First-principles data

At the MACE-MPA-0 (machine-learned potential) level, rhombohedral Bi2AsSe in R-3m (remark: doubtful: it relaxed to a cell whose proportions differ from the given one's by over 8%) shows a lowest optical-branch frequency at the BZ center (negative for an imaginary mode) of -48.39 cm-1.
According to PET-OMat-S (machine-learned potential), tetragonal MnCo5Ga2 in I4/mmm has a lowest optical-branch frequency at the BZ center (negative for an imaginary mode) of 147.9 cm-1.
According to optB88-vdW, tetragonal TaPd2 in I4/mmm has a lowest optical-branch frequency at the BZ center (negative for an imaginary mode) of 120.5 cm-1.
According to GGA-PBEsol, trigonal Ca3Mg4Y2 in P-3m1 has a lowest optical-branch frequency at the BZ center (negative for an imaginary mode) of 73.98 cm-1.
According to PET-OMat-S (machine-learned potential), orthorhombic LaPdGa4 in Cmcm has a lowest optical-branch frequency at the BZ center (negative for an imaginary mode) of 50.58 cm-1.
According to GGA-PBEsol, monoclinic CoAg3Cu2 in C2/m has a lowest optical-branch frequency at the BZ center (negative for an imaginary mode) of 79.43 cm-1.
At the PET-OMAD-S (machine-learned potential) level, tetragonal TaRh in P4/mmm shows a lowest optical-branch frequency at the BZ center (negative for an imaginary mode) of 140.4 cm-1.
At the MACE-MPA-0 (machine-learned potential) level, Ga2AlNAs2 in Cm shows a lowest optical-branch frequency at the BZ center (negative for an imaginary mode) of 82.15 cm-1.
At the GGA-PBEsol level, BaRu2O8 in C2/m shows a lowest optical-branch frequency at the BZ center (negative for an imaginary mode) of 42.69 cm-1.
According to GGA-PBEsol, Ir3InAl2 in P4/mmm has a lowest optical-branch frequency at the BZ center (negative for an imaginary mode) of 69.39 cm-1.
At the PET-MAD-S 1.6 (machine-learned potential) level, orthorhombic InGa3AlP5 in Imm2 shows a lowest optical-branch frequency at the BZ center (negative for an imaginary mode) of 64.40 cm-1.
According to GGA-PBEsol, tetragonal Nb5W3 in P4/mmm has a lowest optical-branch frequency at the BZ center (negative for an imaginary mode) of 48.61 cm-1.
According to GGA-PBEsol, CuTiGe in I4/mmm has a lowest optical-branch frequency at the BZ center (negative for an imaginary mode) of 122.6 cm-1.
According to SevenNet-0 (machine-learned potential), orthorhombic Ta6Cr5Mn in Immm has a lowest optical-branch frequency at the BZ center (negative for an imaginary mode) of 77.47 cm-1.
According to MACE-MPA-0 (machine-learned potential), hexagonal LaPtBi in P6_3mc has a lowest optical-branch frequency at the BZ center (negative for an imaginary mode) of 49.55 cm-1.
At the MACE-MPA-0 (machine-learned potential) level, monoclinic KMnCl3 in P2_1/m (remark: not the ground state) shows a lowest optical-branch frequency at the BZ center (negative for an imaginary mode) of -25.13 cm-1.
At the r2SCAN meta-GGA level, HfCo4As2 in P42/mnm (remark: doubtful) shows a lowest optical-branch frequency at the BZ center (negative for an imaginary mode) of 75.62 cm-1.
At the SevenNet-0+D3(BJ) (machine-learned potential) level, orthorhombic MgOsO4 in Cmmm shows a lowest optical-branch frequency at the BZ center (negative for an imaginary mode) of 129.3 cm-1.
At the PET-OMat-S (machine-learned potential) level, tetragonal LaPd4Ge2 in P4_2/mnm shows a lowest optical-branch frequency at the BZ center (negative for an imaginary mode) of 66.18 cm-1.
At the GGA-PBEsol level, La3InGe in Fmmm shows a lowest optical-branch frequency at the BZ center (negative for an imaginary mode) of 15.28 cm-1.
According to GGA-PBEsol, Ta4ZnGaC2 in P-6m2 has a lowest optical-branch frequency at the BZ center (negative for an imaginary mode) of 57.31 cm-1.
At the PET-MAD-S 1.6 (machine-learned potential) level, tetragonal MgIn2Po4 in I-42m shows a lowest optical-branch frequency at the BZ center (negative for an imaginary mode) of 36.54 cm-1.
According to GGA-PBEsol, rhombohedral CoPt2Pd in R-3m has a lowest optical-branch frequency at the BZ center (negative for an imaginary mode) of 62.51 cm-1.
At the PET-OMAD-S (machine-learned potential) level, tetragonal Ir2AuSi2 in I4/mmm shows a lowest optical-branch frequency at the BZ center (negative for an imaginary mode) of 100.2 cm-1.